Computed values

monoclinic LiPb2PdO6 [P21/c] | r²SCAN | mean Bader charge on lithium atoms 0.91 e | mean Bader charge on lead atoms 1.88 e | mean Bader charge on palladium atoms 1.51 e | mean Bader charge on oxygen atoms -1.03 e
NbRhZn [P63/mmc] | r²SCAN | mean Bader charge on niobium atoms 1.03 e | mean Bader charge on rhodium atoms -1.01 e | mean Bader charge on zinc atoms -0.02 e
cubic Ba6Mg15In8 [Fm-3m] | r²SCAN | mean Bader charge on barium atoms 1.06 e | mean Bader charge on magnesium atoms 0.71 e | mean Bader charge on indium atoms -2.07 e
monoclinic Hf2NiPd [C2/m] | r²SCAN | mean Bader charge on hafnium atoms 1.57 e | mean Bader charge on nickel atoms -1.58 e | mean Bader charge on palladium atoms -1.56 e
monoclinic CsAu(SeO4)2 [C2/m] | r²SCAN | mean Bader charge on cesium atoms 0.94 e | mean Bader charge on gold atoms 1.34 e | mean Bader charge on selenium atoms 2.90 e | mean Bader charge on oxygen atoms -1.01 e
monoclinic Ba6Sb2PN [P21/c] | r2SCAN+rVV10 | mean Bader charge on barium atoms 1.26 e | mean Bader charge on antimony atoms -1.89 e | mean Bader charge on phosphorus atoms -1.90 e | mean Bader charge on nitrogen atoms -1.90 e
rhombohedral PbRe2O6 [R-3m] | r²SCAN | mean Bader charge on lead atoms 1.46 e | mean Bader charge on rhenium atoms 2.60 e | mean Bader charge on oxygen atoms -1.11 e
Rb2Y2TiSe6 [C2/m] | r2SCAN+rVV10 | mean Bader charge on rubidium atoms 0.81 e | mean Bader charge on yttrium atoms 1.95 e | mean Bader charge on titanium atoms 1.80 e | mean Bader charge on selenium atoms -1.22 e
trigonal Hf6In2N [P-3m1] | r²SCAN | mean Bader charge on hafnium atoms 0.75 e | mean Bader charge on indium atoms -1.25 e | mean Bader charge on nitrogen atoms -2.01 e
triclinic BaPbSn2Cl8 [P-1] | r2SCAN+rVV10 | mean Bader charge on barium atoms 1.63 e | mean Bader charge on lead atoms 1.36 e | mean Bader charge on tin atoms 1.34 e | mean Bader charge on chlorine atoms -0.71 e
cubic AlTi3N4 [Pm-3m] | r²SCAN | mean Bader charge on aluminum atoms 2.52 e | mean Bader charge on titanium atoms 1.85 e | mean Bader charge on nitrogen atoms -2.02 e
monoclinic Sc4CCl5 [C2/m] | r²SCAN | mean Bader charge on scandium atoms 1.63 e | mean Bader charge on carbon atoms -2.47 e | mean Bader charge on chlorine atoms -0.81 e
LiSr2Pd4As3 [P-4m2] | r²SCAN | mean Bader charge on lithium atoms 0.85 e | mean Bader charge on strontium atoms 1.42 e | mean Bader charge on palladium atoms -0.54 e | mean Bader charge on arsenic atoms -0.50 e
tetragonal Sc5Mg4Al [P4/mmm] | r²SCAN | mean Bader charge on scandium atoms 1.00 e | mean Bader charge on magnesium atoms -0.73 e | mean Bader charge on aluminum atoms -2.08 e
monoclinic TlBaVS4 [P21/m] | r2SCAN+rVV10 | mean Bader charge on thallium atoms 0.69 e | mean Bader charge on barium atoms 1.49 e | mean Bader charge on vanadium atoms 1.58 e | mean Bader charge on sulfur atoms -0.94 e
orthorhombic LiAgThTe3 [Cmcm] | r2SCAN+rVV10 | mean Bader charge on lithium atoms 0.92 e | mean Bader charge on silver atoms -0.10 e | mean Bader charge on thorium atoms 2.01 e | mean Bader charge on tellurium atoms -0.94 e
MgAgSb [F-43m] | r²SCAN | mean Bader charge on magnesium atoms 1.59 e | mean Bader charge on silver atoms -0.13 e | mean Bader charge on antimony atoms -1.46 e
tetragonal Sc3MgAl2 [P4/mmm] | r²SCAN | mean Bader charge on scandium atoms 1.21 e | mean Bader charge on aluminum atoms -1.68 e
monoclinic C6H8ClNO [P21/c] | r2SCAN+rVV10 | mean Bader charge on carbon atoms 0.25 e | mean Bader charge on hydrogen atoms 0.23 e | mean Bader charge on oxygen atoms -1.19 e | mean Bader charge on nitrogen atoms -1.38 e | mean Bader charge on chlorine atoms -0.77 e
monoclinic KV2IO8 [C2/m] | r²SCAN | mean Bader charge on potassium atoms 0.91 e | mean Bader charge on vanadium atoms 2.25 e | mean Bader charge on iodine atoms 2.82 e | mean Bader charge on oxygen atoms -1.03 e
tetragonal Ni12CuZn3 [P4/mmm] | r²SCAN | mean Bader charge on nickel atoms -0.08 e | mean Bader charge on copper atoms 0.05 e | mean Bader charge on zinc atoms 0.32 e
trigonal RbInSnBr6 [P312] | r2SCAN+rVV10 | mean Bader charge on rubidium atoms 0.86 e | mean Bader charge on indium atoms 1.55 e | mean Bader charge on tin atoms 1.21 e | mean Bader charge on bromine atoms -0.60 e
orthorhombic Y3ReB7 [Cmcm] | r²SCAN | mean Bader charge on yttrium atoms 1.67 e | mean Bader charge on rhenium atoms 0.26 e | mean Bader charge on boron atoms -0.75 e
Zr3Ir5 [Cmmm] | r²SCAN | mean Bader charge on zirconium atoms 1.79 e | mean Bader charge on iridium atoms -1.07 e